{"compound": "TlWSbO6", "space_group": "Ima2", "system": "(011) surface", "method": "r²SCAN+rVV10", "surface energy γ [J/m²]": 0.93}
{"compound": "MgZr2Ga2", "space_group": "P4/mbm", "system": "(110) surface plane", "method": "r2SCAN", "surface energy γ [J/m²]": 1.91}
{"compound": "Ni5O6", "space_group": "C2/m", "system": "(10-1) surface plane", "method": "r2SCAN", "surface energy γ [J/m²]": 0.93}
{"compound": "Sc5SbSe5", "space_group": "Cm", "system": "(10-1) surface plane", "method": "r2SCAN", "surface energy γ [J/m²]": 0.47}
{"compound": "NbFeSb (niobium iron antimonide)", "space_group": "F-43m", "system": "(110) surface plane, non-spin-polarized", "method": "r2SCAN", "surface energy γ [J/m²]": 2.12}
{"compound": "Zn3Al2Te6", "space_group": "R3", "system": "(10-11) surface plane", "method": "r2SCAN", "surface energy γ [J/m²]": 0.44}
{"compound": "Ba2Sc2O5", "space_group": "Pbam", "system": "(110) surface plane", "method": "r2SCAN", "surface energy γ [J/m²]": 0.83}
{"compound": "LiRa3Ti5Ta3O21", "space_group": "Cmc21", "system": "(001) surface plane", "method": "r2SCAN", "surface energy γ [J/m²]": 1.12}